crystal, space group, case, method, calculated smallest direct gap [eV], expt.
rock salt PbSe, -, "under biaxial strain of +1.6% in the (001) plane, other dimensions fixed", GW (G0W0 from PBE), 0.852, "unstrained PbSe (rocksalt, Fm-3m): smallest direct gap 0.29 eV (300 K, direct)"
Zr2HfSiO8, "Cmmm, orthorhombic", fixed Zr2TiSiO8 cell, GGA-PBE, 2.639, -